DFT results

* cubic Nb₂CrMn in Fm3̄m, cubic: PET-OMat-S (machine-learned potential) formation energy from the elements -0.04 eV/atom
* tetragonal CsRb₂KH₄ in P4/mmm, tetragonal, -4.5% biaxial strain in the (001) plane: DFT-HSE06 calculated lowest direct bandgap 3.144 eV, energy relative to the unstrained structure 11.81 meV/atom, avg. in-plane stress (+ = tension) -1.678 GPa
* LaRhPdAu in Pmmm: DFT-r2SCAN formation energy from the elements -0.68 eV/atom
* Ta3Nb3Ir2 in R32: MACE-MPA-0 (machine-learned potential) B0 248 GPa
* K2PdS2 in Immm: PBEsol+DMFT largest long-lived d-shell local moment in the paramagnetic state 0.000 μ_B, max. instantaneous d moment 0.763 μ_B
* orthorhombic Y₂InBiO₇ in Ama2, orthorhombic: DD-r²SCANH+SOC calculated E_gap 3.56 eV
* cubic Ir₂CuTa in Fm3̄m, cubic: r²SCAN+D3(BJ) calculated E_gap 0.00 eV
* tetragonal AgBSe₂ in I4̄2d, tetragonal: DFT (LDA) (remark: doubtful) harmonic mean of the directional hole effective masses 0.347 mₑ
* monoclinic NbV₂In₃ in C2/m, monoclinic: DFT-r2SCAN average nearest-neighbor distance at the 12-coordinate In site 2.942 Å
* ScZr3O in Pm-3m: DFT-HSE06 electronic density of states near the Fermi level (within about 0.2 eV) 0.793 states/eV per atom, Voigt–Reuss–Hill shear modulus 67.15 GPa, VRH-averaged elastic modulus E 170.3 GPa, elastic stiffness coefficient c11 192.9 GPa, elastic stiffness coefficient c12 87.01 GPa, elastic stiffness coefficient c44 78.74 GPa
* orthorhombic V₃Pd₆Zn₂Cd in Cmmm, orthorhombic: HSEsol electronic density of states near the Fermi level (within about 0.4 eV) 0.438 states/eV per atom, ΔH_mix relative to VPd₂Zn (P4/mmm) and VPd₂Cd (P4/mmm) 13.59 meV/atom
* orthorhombic Cd₂Hg₂S₃Se in Amm2, orthorhombic: DFT-HSE06 calculated E_gap 1.02 eV
* orthorhombic Al₂NP in Pmc2₁, orthorhombic, at 4 GPa: DFT-HSE06 calculated E_gap 1.47 eV
* orthorhombic HfPt₅ in Cmmm, orthorhombic: AM05 average volume per atom 15.4 Å^3/atom
* Sn4TeS5 in Cm: rVV10 electronic density of states near the Fermi level (within about 0.4 eV) 0.414 states/eV per atom, Voigt–Reuss–Hill shear modulus 13.48 GPa, VRH-averaged elastic modulus E 36.12 GPa, maximum phonon frequency at Γ (simulation cell) 251.2 cm^-1, Poisson's ratio (Hill) 0.340
* tetragonal BeAgVO₄ in I4̄, tetragonal: r²SCAN+D3(BJ) average volume per atom 12.7 Å^3/atom
* Li3BrICl in Cc, +1.5% biaxial strain in the (100) plane: evGW@r²SCAN calculated lowest direct bandgap 7.599 eV
* InAl4P4As in R3m, -2% uniaxial strain along [1-100]: DFT-PBEsol (remark: without LO-TO splitting) top zone-centre optical mode 463 cm^-1
* monoclinic Y₄PAsBi₂ in P2/m, monoclinic, on the lattice of Sc4PAsBi2: PET-OMat-S (machine-learned potential) (remark: without LO-TO splitting) top zone-centre optical mode 320 cm^-1
* Ruddlesden-Popper dibarium stannate in I4/mmm, tetragonal, +3% shear strain between [001] and [100]: CHGNet 0.3.0 (machine-learned potential) energy relative to the unstrained structure 1.603 meV/atom, shear stress τ 1.016 GPa
* Cd2Zn2Se3Te in Pm: PET-OMAD-S (machine-learned potential) lowest q = 0 optical phonon frequency ν_opt (minus sign if imaginary) 32.26 cm^-1
* monoclinic MgNi₂O₃ in C2/m, monoclinic: DFT-HSE06 (remark: doubtful) harmonic mean of the directional hole effective masses 1.142 mₑ
* MgHfPtZn in F-43m, at 10 GPa: SevenNet-l3i5 (machine-learned potential) average volume per atom 16.1 Å^3/atom
* Rb2TlPO4 in I-42m: HSEsol calculated E_gap 4.53 eV
* trigonal Al₃NP₂ in P3m1, trigonal: DFT-r2SCAN harmonic mean of the directional hole effective masses 0.397 mₑ
* monoclinic Si₂Te₃S in Cm, monoclinic: RPA@r²SCAN (remark: doubtful: the cell and its end members may not have kept one structure) ΔH_mix relative to SiS₂ (Ibam) and SiTe₂ (Ibam) 28.49 meV/atom
* HfZr2B6 in P6/mmm: DFT-HSE06 elastic stiffness coefficient c33 473.0 GPa, elastic stiffness coefficient c44 277.7 GPa, Poisson's ratio (Hill) 0.121, longitudinal wave speed cL in a polycrystal 8.767 km/s, S-wave velocity of the polycrystalline material 5.757 km/s, Debye temperature from elastic constants 869.6 K
* tetragonal Cs₂TiBr₅I in I4mm, tetragonal: PET-MAD-S 1.6 (machine-learned potential) (remark: without LO-TO splitting) top zone-centre optical mode 244 cm^-1
* L12 Ag₃In: PBEsol+SOC electronic density of states near the Fermi level (within about 0.2 eV) 0.295 states/eV per atom, mean carrier speed at the Fermi energy 12.11 10⁵ m/s
* tetragonal HfTiAl₂ in P4/mmm, tetragonal, +3% shear strain between [001] and [110]: DFT-HSE06 lowest q = 0 optical phonon frequency ν_opt (minus sign if imaginary) 214.0 cm^-1
* AlNb2C2 in Immm: MACE-MPA-0 (machine-learned potential) (remark: without LO-TO splitting) top zone-centre optical mode 558 cm^-1
* orthorhombic Hg₂SeS in Cmmm, orthorhombic: PBEsol+D3 average volume per atom 27.8 Å^3/atom